crystal  space group  system  method  remark  surface energy [J/m2]
ZnSnSb2  F-43m  (210) surface  r2SCAN+rVV10  perhaps lowered by a distortion  0.65